Simulation summary

compound & case & method & remark & QTAIM (Bader) charge of the reacting Nb atom at the transition state [e] & QTAIM (Bader) charge of the reacting F atom at the transition state [e] \\
\hline
a-SiO$_2$ surface, OH coverage 4.1 nm⁻² & reaction O-H* + O-NbF4* → (O)2NbF3* + HF (later ligand exchange; following O-H* + NbF5 → O-NbF4* + HF; the grafted Nb is bonded to one O and one OH of the surface), 1.45 nm² simulation cell & r2SCAN+rVV10 & one patch of a glass that a learned potential made; the saddle may be that of another motion & 3.03 & -0.72 \\